Calculated properties

We ran r2SCAN on cubic SrRuO3 in Pm-3m and found that its magnetic moment per atom is 0.45 Bohr magnetons per atom. As measured, SrRuO3 (perovskite) has a saturation moment per atom of 0.32 μB (approximate, ground state).
We ran PBEsol on trigonal Fe5Mn in P-3m1 (+1.5% (0001) biaxial strain) and found that its magnetic moment per atom is 1.92 Bohr magnetons per atom.
When NiAs-type CrSb (+3.6% (10-10) biaxial strain) is calculated with SCAN, the magnetic moment per atom is 1.54 Bohr magnetons per atom.
We ran PBEsol on a two-dimensional crystal of CO2V2 and found that its magnetic moment per atom is 0.13 Bohr magnetons per atom.
When tetragonal CoNiPt2 in I-4m2 (cell parameters taken from Fe2CoNi) is calculated with revPBE, the magnetic moment per atom is 0.56 Bohr magnetons per atom.
When monoclinic Ag2FeLuO4 in C2/m is calculated with WC, the magnetic moment per atom is 0.62 Bohr magnetons per atom.
We ran PW91 on CuZn2O3 in Imm2 and found that its magnetic moment per atom is 0.00 Bohr magnetons per atom.
We ran PBEsol+U on tetragonal CrO6W in P4/mmm (-3% (001) biaxial strain) and found that its magnetic moment per atom is 0.02 Bohr magnetons per atom.
We ran PBE on cubic MgNiO2 in Fd-3m and found that its magnetic moment per atom is 0.50 Bohr magnetons per atom.
We ran PBE on cubic BaCaFeNbO6 in F-43m (remark: doubtful) and found that its magnetic moment per atom is 0.49 Bohr magnetons per atom.
We ran PBE on rhombohedral Bi7Ni6Pd14 in R-3 and found that its magnetic moment per atom is 0.00 Bohr magnetons per atom.
We ran r2SCAN on tetragonal Cu2GaMnTe4 in I-4 and found that its magnetic moment per atom is 0.50 Bohr magnetons per atom.
We ran LDA on orthorhombic O2V in Pnnm (cell parameters taken from MnO2) and found that its magnetic moment per atom is 0.00 Bohr magnetons per atom.
When CsRb2Mn2F7 in I4/mmm is calculated with r2SCAN, the magnetic moment per atom is 0.00 Bohr magnetons per atom.
We ran r2SCAN on CaCu5-type LaNi5 in P6/mmm (-1% biaxial strain in the (0001) plane) and found that its magnetic moment per atom is 0.27 Bohr magnetons per atom.
We ran PBE on monoclinic AlAsMn2 in P21 and found that its magnetic moment per atom is 0.98 Bohr magnetons per atom.
We ran PBEsol on LaBiFe2O6 in R3 (-0.8% biaxial strain in the (0001) plane) and found that its magnetic moment per atom is 0.60 Bohr magnetons per atom.
When Fe2Pt3Mn3 in P4mm is calculated with PBEsol (remark: doubtful), the magnetic moment per atom is 0.47 Bohr magnetons per atom.
When tetragonal O5RuW in I4mm (shear strain of +1.5% between the [100] and [001] directions) is calculated with PBEsol, the magnetic moment per atom is 0.13 Bohr magnetons per atom.
When orthorhombic CrPZr in Pnma is calculated with PBE, the magnetic moment per atom is 0.00 Bohr magnetons per atom.
We ran revPBE on hexagonal CeZn5 in P6/mmm and found that its magnetic moment per atom is 0.12 Bohr magnetons per atom.
When orthorhombic HfNbO8TaV in Cmm2 is calculated with BLYP, the magnetic moment per atom is 0.24 Bohr magnetons per atom.
We ran PBEsol on tetragonal CsMn2P2 in I4/mmm and found that its magnetic moment per atom is 0.70 Bohr magnetons per atom.
When Sr2RuNbO6 in P4/mmm (-1.5% biaxial strain in the (001) plane) is calculated with PBE (remark: doubtful), the magnetic moment per atom is 0.11 Bohr magnetons per atom.
When orthorhombic CoMnNiPd in Pmm2 is calculated with RPBE, the magnetic moment per atom is 1.55 Bohr magnetons per atom.
We ran r2SCAN on orthorhombic NiO4SiZn in Pnma and found that its magnetic moment per atom is 0.00 Bohr magnetons per atom.
We ran PBE+U on orthorhombic B2BaO7V2 in Cmcm and found that its magnetic moment per atom is 0.00 Bohr magnetons per atom.
When orthorhombic O4TiV in Cmmm (+2.4% (100) biaxial strain) is calculated with LDA, the magnetic moment per atom is 0.17 Bohr magnetons per atom.
We ran PBE on monoclinic Na2O3Ru in C2/m and found that its magnetic moment per atom is 0.33 Bohr magnetons per atom.
We ran PW91 on trigonal As2NiO6 in P-31m (+2% (0001) biaxial strain) and found that its magnetic moment per atom is 0.22 Bohr magnetons per atom.
When Co2PdPtNi2 in P3m1 (-1.6% uniaxial strain along [0001]) is calculated with PBEsol, the magnetic moment per atom is 0.92 Bohr magnetons per atom.
When YNi2Si in P63/mmc is calculated with PBE, the magnetic moment per atom is 0.00 Bohr magnetons per atom.